formula, case, method, result
gaseous W(NtBu)2Et2, -, PBE0-D3(BJ), dipole moment 0.35 D; HOMO energy -6.48 eV; calculated HOMO-LUMO gap 5.38 eV; zero-point energy 1002.2 kJ/mol; standard entropy at 298 K 642 J/(mol K); harmonic wavenumber of the strongest infrared band 1307 cm-1
tin–rhenium neutral-atom pair in isolation, "lowest electronic state found, positive if the Re end is positive", scalar-relativistic r2SCAN, dipole moment (0.4 Å apart) 0.19 D; dipole moment (0.45 Å apart) 2.79 D; dipole moment (0.5 Å apart) 1.31 D; dipole moment (0.6 Å apart) 2.86 D; dipole moment (0.7 Å apart) 1.97 D; dipole moment (0.8 Å apart) 1.76 D
gaseous MgCl(OMe), name: chloro(methoxo)magnesium, ωB97M-V without VV10//ωB97X-D3(BJ), dipole moment 1.69 D
gaseous GaMe3(NCMe), name: (acetonitrile)trimethylgallium, ωB97M-V without VV10//ωB97X-D3(BJ), dipole moment 7.04 D
indium–xenon neutral-atom pair in isolation, "lowest electronic state found, positive if the Xe end is positive", scalar-relativistic r2SCAN, dipole moment (2.4 Å apart) 3.62 D; dipole moment (2.6 Å apart) 2.99 D; dipole moment (2.8 Å apart) 2.40 D; dipole moment (3 Å apart) 1.87 D; dipole moment (3.25 Å apart) 1.33 D; dipole moment (3.5 Å apart) 0.92 D
gaseous NbBr2, name: niobium dibromide, ωB97M-V without VV10//ωB97X-D3(BJ), dipole moment 0.61 D
gaseous OCHNCO, -, PBE0-D3(BJ), dipole moment 1.88 D; HOMO energy -8.69 eV; calculated HOMO-LUMO gap 6.97 eV; zero-point energy 86.1 kJ/mol; standard entropy at 298 K 294 J/(mol K)
gaseous In(iPr-guan)2(NMe2), "from the crystal with space group P21/c, 4 formula units per primitive cell, hypothetical packing copied from the Ga analogue", rev-vdW-DF2, dipole moment 3.56 D; mean In-N bond length 2.230 Å
gaseous SnMe(OMe), name: methoxo(methyl)tin, ωB97M-V without VV10//ωB97X-D3(BJ), dipole moment 1.25 D
gaseous Ta(SiH3)(CH3)3Cl, -, ωB97X-D3(BJ), dipole moment 2.05 D
nickel–rubidium neutral-atom pair in isolation, "lowest electronic state found, positive if the Rb end is positive", scalar-relativistic r2SCAN, dipole moment (1.2 Å apart) 3.59 D; dipole moment (1.3 Å apart) 3.99 D; dipole moment (1.4 Å apart) 4.37 D; dipole moment (1.5 Å apart) 4.71 D; dipole moment (1.6 Å apart) 5.02 D; dipole moment (1.8 Å apart) 5.52 D
gaseous SiH2Me, name: dihydrido(methyl)silicon, ωB97M-V without VV10//ωB97X-D3(BJ), dipole moment 0.87 D
gaseous Nb(CH3O)5, -, PBE0-D3(BJ), dipole moment 0.95 D; HOMO energy -7.63 eV; calculated HOMO-LUMO gap 6.63 eV; zero-point energy 549.4 kJ/mol; standard entropy at 298 K 573 J/(mol K)
an isolated pair of neutral Zn and Sn atoms, "lowest electronic state found, positive if the Sn end is positive", scalar-relativistic r2SCAN, dipole moment (0.3 Å apart) -1.19 D; dipole moment (0.35 Å apart) 1.02 D; dipole moment (0.4 Å apart) -1.76 D; dipole moment (0.45 Å apart) -1.49 D; dipole moment (0.5 Å apart) -1.00 D; dipole moment (0.6 Å apart) -1.79 D
gaseous MoO2Cl, -, PBE0-D3(BJ), dipole moment 2.04 D; HOMO energy -7.58 eV; calculated HOMO-LUMO gap 3.74 eV; zero-point energy 18.7 kJ/mol; standard entropy at 298 K 321 J/(mol K)
gaseous MoHF3, name: trifluorohydridomolybdenum, ωB97M-V without VV10//ωB97X-D3(BJ), dipole moment 0.54 D
aluminum–nickel neutral-atom pair in isolation, "lowest electronic state found, positive if the Ni end is positive", scalar-relativistic r2SCAN, dipole moment (0.2 Å apart) -5.20 D; dipole moment (0.25 Å apart) -2.73 D; dipole moment (0.3 Å apart) -2.57 D; dipole moment (0.35 Å apart) -2.25 D; dipole moment (0.4 Å apart) -0.48 D; dipole moment (0.45 Å apart) 0.26 D
gaseous Pt(SiCl2CH3)(MeCp)(CH3)2, -, ωB97X-D3(BJ), dipole moment 3.18 D
gaseous Ge(hmds)2, hmds: bis(trimethylsilyl)amido, PBE0-D3(BJ), dipole moment 0.25 D; HOMO energy -6.14 eV; calculated HOMO-LUMO gap 4.64 eV; zero-point energy 1204.0 kJ/mol; standard entropy at 298 K 834 J/(mol K); harmonic wavenumber of the strongest infrared band 865 cm-1
phosphorus–osmium neutral-atom pair in isolation, "lowest electronic state found, positive if the Os end is positive", scalar-relativistic r2SCAN, dipole moment (1.2 Å apart) -1.47 D; dipole moment (1.3 Å apart) -0.89 D; dipole moment (1.4 Å apart) -0.50 D; dipole moment (1.5 Å apart) -0.13 D; dipole moment (1.6 Å apart) 0.13 D; dipole moment (1.8 Å apart) 0.45 D
gaseous [GaMeCl2]2, -, PBE0-D3(BJ), dipole moment 1.02 D; HOMO energy -8.68 eV; calculated HOMO-LUMO gap 7.71 eV; zero-point energy 206.4 kJ/mol; standard entropy at 298 K 514 J/(mol K); harmonic wavenumber of the strongest infrared band 263 cm-1
gaseous AgH, name: silver monohydride, ωB97M-V without VV10//ωB97X-D3(BJ), dipole moment 3.32 D
gaseous AsMe2(OSiMe3), -, PBE0-D3(BJ), dipole moment 0.68 D; HOMO energy -6.67 eV; calculated HOMO-LUMO gap 6.47 eV; zero-point energy 496.1 kJ/mol; standard entropy at 298 K 502 J/(mol K); harmonic wavenumber of the strongest infrared band 953 cm-1
gaseous Sb4, name: tetraantimony, ωB97M-V without VV10//ωB97X-D3(BJ), dipole moment 0.00 D